Calculated properties

crystal, space group, case, theory, remark, result
LuCoC₂, "Amm2, No. 38", shear strain of +0.75% between the [001] and [010] directions, r²SCAN, -, N(E) within ~0.2 eV of E_F 0.364 states/eV per atom; strain energy 0.301 meV atom⁻¹; stress in shear 1.135 GPa
TaNi2Si2, I4/mmm, -, WC, -, N(E) within ~0.2 eV of E_F 0.500 states/eV per atom
Sc₂AgGa₃, "P3m1, No. 156", -, r²SCAN, -, N(E) within ~0.2 eV of E_F 0.248 states/eV per atom; direction-averaged Drude plasma frequency 2.463 eV; ω_p (basal plane) 2.791 eV; Drude plasma energy ħω_p along the c axis 1.618 eV; ρ_0λ averaged over transport directions 37.58 10⁻¹⁶ Ω m²; in-plane ρλ product 29.87 10⁻¹⁶ Ω m²
Mg2Ni3Si, R-3m, -, LDA (VWN)+SOC, -, N(E) within ~0.2 eV of E_F 0.388 states/eV per atom
Y₃LuCo₄, "Cm, No. 8", 5 GPa, r²SCAN+SOC, -, N(E) within ~0.2 eV of E_F 0.837 states/eV per atom
LuMo₅, "P4/mmm, No. 123", uniaxially strained by -0.5% along [100], PBEsol, -, N(E) within ~0.2 eV of E_F 0.743 states/eV per atom; strain energy 0.406 meV atom⁻¹; uniaxial stress (tension positive) -1.508 GPa
ZrV₂S₄Se₂, "P3̄m1, No. 164", under biaxial strain of -2.25% in the (0001) plane, r²SCAN+rVV10, -, N(E) within ~0.2 eV of E_F 0.327 states/eV per atom; spin polarization near E_F 79.99 %; largest atomic spin magnetic moment 1.224 Bohr magnetons; strain energy 9.972 meV atom⁻¹; half-trace of the in-plane stress tensor (compression negative) -3.736 GPa
ZrCoGe₂, "P4/nmm, No. 129", -, LDA (VWN), -, N(E) within ~0.2 eV of E_F 0.545 states/eV per atom
Au3PtGa4, P4/mmm, -, r²SCAN, -, N(E) within ~0.2 eV of E_F 0.280 states/eV per atom
ordered Ta₂Al₀.₅Ga₀.₅, "I422, No. 97", -, r²SCAN, -, N(E) within ~0.2 eV of E_F 0.509 states/eV per atom; direction-averaged Drude plasma frequency 3.891 eV; ω_p (basal plane) 3.299 eV; Drude plasma energy ħω_p along the c axis 4.863 eV; ρ_0λ averaged over transport directions 14.32 10⁻¹⁶ Ω m²; in-plane ρλ product 18.46 10⁻¹⁶ Ω m²
ordered MnS₀.₂₅Te₀.₇₅, "R3m, No. 160", -, LDA, not the ground state, N(E) within ~0.2 eV of E_F 0.648 states/eV per atom; spin polarization near E_F -64.34 %; largest atomic spin magnetic moment 4.589 Bohr magnetons
La3ZnN, P4/mmm, -, r²SCAN, -, N(E) within ~0.2 eV of E_F 0.879 states/eV per atom; direction-averaged Drude plasma frequency 4.116 eV; ω_p (basal plane) 4.489 eV; Drude plasma energy ħω_p along the c axis 3.244 eV; ρ_0λ averaged over transport directions 13.05 10⁻¹⁶ Ω m²; in-plane ρλ product 10.97 10⁻¹⁶ Ω m²
Ta5Pt, Cmmm, -, AM05, -, N(E) within ~0.2 eV of E_F 0.698 states/eV per atom
W₈NbMo, "P1̄, No. 2", "-4.5% (001) biaxial strain, out-of-plane dimension fixed", HSE12s+SOC, doubtful, N(E) within ~0.2 eV of E_F 0.325 states/eV per atom
WMo₂, "P4/mmm, No. 123", constrained to the TaMo₂ lattice, PBEsol, -, N(E) within ~0.2 eV of E_F 0.551 states/eV per atom; direction-averaged Drude plasma frequency 7.589 eV; ω_p (basal plane) 7.599 eV; Drude plasma energy ħω_p along the c axis 7.568 eV; ρ_0λ averaged over transport directions 7.051 10⁻¹⁶ Ω m²; in-plane ρλ product 7.120 10⁻¹⁶ Ω m²
TaN, Pm-3m, on the lattice of WN, LDA, -, N(E) within ~0.2 eV of E_F 0.684 states/eV per atom
WNbRuNi, "Pmmm, No. 47", -, optPBE-vdW, -, N(E) within ~0.2 eV of E_F 0.779 states/eV per atom; ⟨v_F⟩ 4.747 10⁵ m/s
LiFe₂Si, "Fm3̄m, No. 225", -, HSE06, -, N(E) within ~0.2 eV of E_F 0.317 states/eV per atom; spin polarization near E_F -48.06 %; largest atomic spin magnetic moment 3.276 Bohr magnetons
MoNi₃, "Pmmm, No. 47", -, LDA, -, N(E) within ~0.2 eV of E_F 1.060 states/eV per atom; ⟨v_F⟩ 2.872 10⁵ m/s
HfSe, "F4̄3m, No. 216", -, r²SCAN, -, N(E) within ~0.2 eV of E_F 1.331 states/eV per atom; ⟨v_F⟩ 3.025 10⁵ m/s; direction-averaged Drude plasma frequency 3.611 eV; ρ_0λ averaged over transport directions 11.86 10⁻¹⁶ Ω m²; relative total energy (P6̄m2 phase taken as zero) 868.2 meV atom⁻¹
GeSi₄C₄Sn, "P3m1, No. 156", -, optB88-vdW, -, N(E) within ~0.2 eV of E_F 0.134 states/eV per atom
Sc₂GeTe, "P6₃/mmc, No. 194", uniaxially strained by +1.2% along [112̄0], PBEsol, -, N(E) within ~0.2 eV of E_F 0.226 states/eV per atom; strain energy 0.879 meV atom⁻¹; uniaxial stress (tension positive) 1.061 GPa
Zr₂TiTe₆, "P3̄m1, No. 164", -, r²SCAN+D3(BJ), -, N(E) within ~0.2 eV of E_F 0.336 states/eV per atom
Lu₂Pd₂PBiO₂, "P4mm, No. 99", constrained to the La₂Pd₂PBiO₂ lattice, HSE06, -, N(E) within ~0.2 eV of E_F 0.470 states/eV per atom